First-principles data

[HSE06 (partly with r2SCAN force constants) + T-matrix and Boltzmann transport] 3C-SiC, Au interstitial, charge +1, no free-carrier scattering (remark: the same calculation in r2SCAN missed its lab check on dopants that give free carriers; the defect's scattering is probably a little low; from a small supercell, whose images affect the defect strongly): threshold defect concentration (10% decrease in lattice thermal conductivity κ_lat, 300 K) = 1.5e+18 cm⁻³, threshold defect concentration (50% decrease in lattice thermal conductivity κ_lat, 300 K) = 2.3e+19 cm⁻³
[r2SCAN + T-matrix and Boltzmann transport] rutile SnO₂ (P4₂/mnm), B-for-Sn substitution, charge -1, B relaxed off the site, like an interstitial beside a vacancy, no free-carrier scattering, averaged over directions (remark: this method missed its lab check on dopants that give free carriers; the defect's scattering is probably a little low): threshold defect concentration (10% decrease in lattice thermal conductivity κ_lat, 300 K) = 1.1e+19 cm⁻³, threshold defect concentration (50% decrease in lattice thermal conductivity κ_lat, 300 K) = 1.6e+20 cm⁻³
[PBEsol (partly with r2SCAN force constants) + T-matrix and Boltzmann transport] wurtzite BeO, P-for-O substitution, neutral, 1 unpaired electron, averaged over directions (remark: the same calculation in r2SCAN missed its lab check; leaves out scattering by the defect's spin or reorientation; the change in the bonds probably reaches beyond the atoms calculated; from a small supercell, whose images affect the defect strongly; rough, as an atom is too loosely held to be harmonic): threshold defect concentration (10% decrease in lattice thermal conductivity κ_lat, 300 K) = 4e+18 cm⁻³, threshold defect concentration (50% decrease in lattice thermal conductivity κ_lat, 300 K) = 4.6e+19 cm⁻³
[HSE06 (partly with r2SCAN force constants) + T-matrix and Boltzmann transport] α-Al2O3 (R-3c), Ir on Al's site, neutral, averaged over directions (remark: the same calculation in r2SCAN missed its lab check): threshold defect concentration (10% decrease in lattice thermal conductivity κ_lat, 300 K) = 1.5e+19 cm⁻³, threshold defect concentration (50% decrease in lattice thermal conductivity κ_lat, 300 K) = 2.6e+20 cm⁻³
[HSE06 (partly with r2SCAN force constants) + T-matrix and Boltzmann transport] wurtzite AlN (P63mc), Au on Al's site, charge -2, no free-carrier scattering, averaged over directions (remark: the same calculation in r2SCAN missed its lab check on dopants that give free carriers; the defect's scattering is probably a little low; may not be converged in the phonon mesh; from a small supercell, whose images affect the defect strongly): threshold defect concentration (10% decrease in lattice thermal conductivity κ_lat, 300 K) = 2.4e+18 cm⁻³, threshold defect concentration (50% decrease in lattice thermal conductivity κ_lat, 300 K) = 4.6e+19 cm⁻³
[PBEsol (partly with r2SCAN force constants) + T-matrix and Boltzmann transport] beta-Si₃N₄ (P6₃/m), O-for-N substitution, 2c (on the threefold axis) N site, charge +1, no free-carrier scattering, averaged over directions (remark: the same calculation in r2SCAN missed its lab check on dopants that give free carriers; the defect's scattering is probably a little low; this method makes the pure crystal's conductivity far too high; a defect's relative effect may be much too large): threshold defect concentration (10% decrease in lattice thermal conductivity κ_lat, 300 K) = 1.3e+20 cm⁻³
[PBEsol (partly with r2SCAN force constants) + T-matrix and Boltzmann transport] cubic In₂O₃, Er-for-In substitution, C2-symmetric In site, neutral (remark: the same calculation in r2SCAN missed its lab check): threshold defect concentration (10% decrease in lattice thermal conductivity κ_lat, 300 K) = 2.7e+20 cm⁻³
[HSE06 (partly with r2SCAN force constants) + T-matrix and Boltzmann transport] diamond-cubic Ge, Cu interstitial, charge +1, no free-carrier scattering (remark: the same calculation in r2SCAN missed its lab check on dopants that give free carriers; rough, as an atom is too loosely held to be harmonic; rough, as it relaxed to another structure than r2SCAN's; that move may be an artifact of one k-point): threshold defect concentration (10% decrease in lattice thermal conductivity κ_lat, 300 K) = 6e+18 cm⁻³, threshold defect concentration (50% decrease in lattice thermal conductivity κ_lat, 300 K) = 1.6e+20 cm⁻³